compound, symmetry, theory, maximum ρλ over the transport axes [×10⁻¹⁶ Ω m²]
NiCo2Si2, "P4/mbm, tetragonal", DFT (r2SCAN), 19.8
PtPdY, "Cmcm, orthorhombic", DFT (r2SCAN), 20.3
AuCu2Mg3Y3, "P-62m, hexagonal", DFT (r2SCAN), 25.1
Ga3Ag5, "Pmm2, orthorhombic", DFT (r2SCAN), 12.9